First-principles data

| Crystal | System | Method | Remark | Activation energy E$_{a}$ referenced to the adsorbed state [eV] | TS energy relative to separated reactants [eV] |
|---|---|---|---|---|---|
| α-cristobalite SiO$_{2}$(101) surface with 4.9 OCH$_{3}$ groups per nm² | reaction OMe* + BuSH → SBu* + MeOH (BuSH = butanethiol), 1.63 nm² cell | optB88-vdW//r2SCAN+rVV10 | r2SCAN+rVV10 missed its lab check on barriers | 1.90 | 1.28 |